We ran the study of adsorption in HSE06 (starting from r²SCAN's structures) on a (0001) slab of NiIr₃B₃ (R3̄) and found that its adsorption energy of H by HSE06 is -0.68 eV, its adsorption energy of S by HSE06 is -1.534 eV and its adsorption energy of H less that of S by HSE06 is 0.85 eV.

When a (301) slab of NiIr₈ (I4/mmm) is calculated with the study of adsorption in HSE06 (starting from r²SCAN's structures), the adsorption energy of H by HSE06 is -0.71 eV, the adsorption energy of CO by HSE06 is -2.318 eV and the adsorption energy of H less that of CO by HSE06 is 1.61 eV.

When a (110) slab of Sc₃Ni₆Ge₂ (Im3̄m) is calculated with the study of adsorption in HSE06 (starting from r²SCAN's structures), the adsorption energy of H by HSE06 is -1.36 eV.

When the (100) surface of SrCaSi (Pnma) (slab: large) is calculated with the study of adsorption in HSE06 (starting from r²SCAN's structures) (remark: at this coverage), the adsorption energy of H by HSE06 is 0.19 eV.

We ran the study of adsorption in HSE06 (starting from r²SCAN's structures) on a (001) slab of ordered Hf₂.₅Zr₀.₅Os₂ (P4/mmm) (remark: on one of two sides that nearly tie) and found that its adsorption energy of H by HSE06 is -1.057 eV.

We ran the study of adsorption in HSE06 (starting from r²SCAN+rVV10's structures) on the (110) surface of Rb2HgSnSe4 (I-42m) and found that its adsorption energy of H by HSE06 is 0.97 eV.

We ran the study of adsorption in HSE06 (starting from r²SCAN's structures) on a (001) slab of Cu₂₃Ag₁₇ (P1) (remark: on one of two sides that nearly tie) and found that its adsorption energy of H by HSE06 is -0.24 eV and its adsorption energy of H less that of S by HSE06 is 0.84 eV.

We ran the study of adsorption in HSE06 (starting from r²SCAN's structures) on a (001) slab of MgZr₃Zn₄ (I4/mmm) (remark: on one of two sides that nearly tie) and found that its adsorption energy of H by HSE06 is -0.61 eV and its adsorption energy of H less that of S by HSE06 is 2.59 eV.

When a (101) slab of Ba₂Zn₃Ge₅ (Ibam) is calculated with the study of adsorption in HSE06 (starting from r²SCAN's structures), the adsorption energy of H by HSE06 is -0.18 eV.

When a (131) slab of Nb₃GaSi (Cmmm) is calculated with the study of adsorption in HSE06 (starting from r²SCAN's structures), the adsorption energy of H by HSE06 is -1.374 eV.

We ran the study of adsorption in HSE06 (starting from r²SCAN's structures) on a (110) slab of Ho₃GaO₆ (Cmc2₁) (slab: large) (remark: at this coverage) and found that its adsorption energy of H by HSE06 is 1.123 eV.

When a (111̄) slab of Cs₂GeSe₃ (C2/m) is calculated with the study of adsorption in HSE06 (starting from r²SCAN+rVV10's structures), the adsorption energy of H by HSE06 is 1.02 eV.

We ran the study of adsorption in HSE06 (starting from r²SCAN's structures) on the (212) surface of Hf7N8 (P-1) and found that its adsorption energy of H by HSE06 is -0.407 eV.

We ran the study of adsorption in HSE06 (starting from r²SCAN's structures) on a (101̄4) slab of CaHfAs₂ (R3̄m) and found that its adsorption energy of H by HSE06 is 0.62 eV, its adsorption energy of S by HSE06 is -0.36 eV and its adsorption energy of H less that of S by HSE06 is 0.98 eV.

When the (100) surface of Ni5S8 (F-43m) is calculated with the study of adsorption in HSE06 (starting from r²SCAN's structures), the adsorption energy of H by HSE06 is -0.36 eV, the adsorption energy of CO by HSE06 is -0.409 eV and the adsorption energy of H less that of CO by HSE06 is 0.05 eV.

We ran the study of adsorption in HSE06 (starting from r²SCAN's structures) on the (100) surface of Nb5In2 (C2/m) and found that its adsorption energy of H by HSE06 is -1.23 eV, its adsorption energy of N by HSE06 is -3.25 eV and its adsorption energy of H less that of N by HSE06 is 2.02 eV.

When a (130) slab of Pt₃Si₂ (Cmcm) is calculated with the study of adsorption in HSE06 (starting from r²SCAN's structures), the adsorption energy of H by HSE06 is -0.40 eV, the adsorption energy of CO by HSE06 is -0.795 eV and the adsorption energy of H less that of CO by HSE06 is 0.40 eV.

We ran the study of adsorption in HSE06 (starting from r²SCAN's structures) on a (101) slab of PdSn (Pnma) and found that its adsorption energy of H by HSE06 is -0.08 eV, its adsorption energy of CO by HSE06 is -0.702 eV and its adsorption energy of H less that of CO by HSE06 is 0.62 eV.

When a (011̄2) slab of BaCoO₂ (P3₁21) is calculated with the study of adsorption in HSE06 (starting from r²SCAN's structures), the adsorption energy of H by HSE06 is -0.22 eV.

We ran the study of adsorption in HSE06 (starting from r²SCAN's structures) on a (100) slab of Zr₄C₃ (C2/m) and found that its adsorption energy of H by HSE06 is -1.43 eV, its adsorption energy of Cl by HSE06 is -3.24 eV and its adsorption energy of H less that of Cl by HSE06 is 1.81 eV.

When a (010) slab of Zn₃V₂O₈ (Cmce) is calculated with the study of adsorption in HSE06 (starting from r²SCAN's structures), the adsorption energy of H by HSE06 is -0.65 eV.

When a (101) slab of FeB-type YNi (Pnma) is calculated with the study of adsorption in HSE06 (starting from r²SCAN's structures), the adsorption energy of H by HSE06 is -0.77 eV, the adsorption energy of CO by HSE06 is -2.376 eV and the adsorption energy of H less that of CO by HSE06 is 1.61 eV.

When a (010) slab of In₅As₃S₃ (Cm) (slab: large) is calculated with the study of adsorption in HSE06 (starting from r²SCAN's structures), the adsorption energy of H by HSE06 is 0.66 eV.

When a (111) slab of Hf₂CuAs (P2₁/m) is calculated with the study of adsorption in HSE06 (starting from r²SCAN's structures), the adsorption energy of H by HSE06 is -1.03 eV.

We ran the study of adsorption in HSE06 (starting from r²SCAN's structures) on a (110) slab of Nb₇Te₆ (P1̄) and found that its adsorption energy of H by HSE06 is -0.24 eV.

We ran the study of adsorption in HSE06 (starting from r²SCAN+rVV10's structures) on a (201̄) slab of TaNb₂Te₆ (C2/m) and found that its adsorption energy of H by HSE06 is 0.23 eV.

When a (100) slab of Ca₄As₂S (I4̄2d) is calculated with the study of adsorption in HSE06 (starting from r²SCAN's structures) (remark: at this coverage), the adsorption energy of H by HSE06 is 0.81 eV.

When a (101) slab of ZrNiGe (Pnma) is calculated with the study of adsorption in HSE06 (starting from r²SCAN's structures), the adsorption energy of H by HSE06 is -1.18 eV, the adsorption energy of OH by HSE06 is -2.198 eV and the adsorption energy of H less that of OH by HSE06 is 1.02 eV.

We ran the study of adsorption in HSE06 (starting from r²SCAN's structures) on a (101̄) slab of Sr₂ReN₃ (C2/c) and found that its adsorption energy of H by HSE06 is -0.61 eV, its adsorption energy of Cl by HSE06 is -3.01 eV and its adsorption energy of H less that of Cl by HSE06 is 2.40 eV.

We ran the study of adsorption in HSE06 (starting from r²SCAN's structures) on a (110) slab of Ti₂MoIr (Fm3̄m) and found that its adsorption energy of H by HSE06 is -1.284 eV.

When a (041) slab of Ag₅Au₂Al (Pbam) is calculated with the study of adsorption in HSE06 (starting from r²SCAN's structures), the adsorption energy of H by HSE06 is -0.02 eV, the adsorption energy of Cl by HSE06 is -1.05 eV and the adsorption energy of H less that of Cl by HSE06 is 1.03 eV.

When a (101̄2) slab of Mg₂VO₃ (P3̄m1) is calculated with the study of adsorption in HSE06 (starting from r²SCAN's structures), the adsorption energy of H by HSE06 is 0.02 eV, the adsorption energy of H2O by HSE06 is -0.55 eV and the adsorption energy of H less that of H2O by HSE06 is 0.58 eV.